## ScRhAs [Pnma, orthorhombic]
PET-MAD-S 1.6 (machine-learned potential) results
shear modulus (Hill average): 64.09 GPa
Young's modulus (Hill average): 164.2 GPa
Poisson's ratio (Hill average): 0.281
longitudinal speed of sound in a polycrystal: 5.265 km/s
transverse speed of sound in a polycrystal: 2.906 km/s
elastic Debye temperature: 380.6 K

## AgCuSnTe₃ [P2₁/m, monoclinic], (010) surface, 4.3 Å thick
HISS results
remark: doubtful: this k-mesh is coarse for a metal
ionization energy: 5.02 eV

## MnPt₁₂In₃ [P4/mmm, tetragonal], neutral indium vacancy (site 2 of 2), 32-atom supercell
PBEsol results
density of states within about 0.4 eV of the Fermi level: 0.781 states/eV per atom
spin polarisation near the Fermi level: 9.79 %
net spin moment of the cell: 7.793 μB
largest spin moment on one atom: 3.793 μB

## Ba5Al6 [P-6m2]
LDA results
density of states within about 0.4 eV of the Fermi level: 0.703 states/eV per atom

## Ca₂Ru₃O₈ [P1, triclinic]
r2SCAN50 results
theoretical widest gap near the Fermi level: 5.135 eV
theoretical gap between filled and empty levels: 5.135 eV
largest spin moment on one atom: 1.673 μB

## LiSr₃TaO₆ [R-3c, rhombohedral], neutral tantalum vacancy, 44-atom supercell
r2SCAN results
net spin moment of the cell: 5 μB
largest spin moment on one atom: 0.537 μB

## BaSr₂Cu [R-3m, rhombohedral]
SevenNet-l3i5 (machine-learned potential) results
remark: without LO-TO splitting
highest zone-center phonon: 95 cm⁻¹

## wurtzite-derived MgGeN₂, bismuth-for-germanium substitution, 1 in every 8 substituted
HSE06 results
lattice constant a: 5.602 Å
lattice constant b: 6.641 Å
lattice constant c: 5.229 Å
mean distance from the doped site to its 4 nearest neighbours: 2.184 Å
change in volume per atom: 3.953 %

## Ni2Sn2Sb [P21/m]
PBEsol results
formation energy: -0.18 eV per atom

## monoclinic Nb6C5 [C2/m], Bi substituting for Nb (site 2 of 2), 1 in 18
HSE06 results
density of states within about 0.4 eV of the Fermi level: 0.261 states/eV per atom

## Mg₃Cd₃Se₂Te₄ [P3m1, trigonal], zinc-for-magnesium substitution (site 2 of 3), 1 in every 9 substituted
PBEsol results
substitution energy: 0.94 eV

## Sc₁₂FeAl₃ [P4/mmm, tetragonal], neutral iron antisite on the scandium site (site 2 of 5), 32-atom supercell
r2SCAN results
remark: doubtful
density of states within about 0.4 eV of the Fermi level: 1.001 states/eV per atom
spin polarisation near the Fermi level: 30.37 %
net spin moment of the cell: 2.007 μB